When ordered CdS0.5Se0.5 (110) [P4/mmm] (11.1 Å thick layer) is calculated with DFT (PBEsol), the surface energy σ is 0.31 J/m².

When corundum-type Ga2O3 (0001) (13.5 Å thick layer) is calculated with PET-MAD-S 1.6+D3(BJ) (machine-learned potential), the surface energy σ is 1.45 J/m².

We ran DFT (PBEsol) on the (001) surface of Mg4Sb2O [I4/mmm] (21.6 Å film) and found that its surface energy σ is 0.52 J/m².

We ran DFT (PBEsol) on Al (311) [Fm-3m] (8.5 Å thick layer) and found that its surface energy σ is 1.16 J/m². Experiment gives Al (Fm-3m) a mean surface energy of 1.14 J/m² (in ultra high vacuum or helium).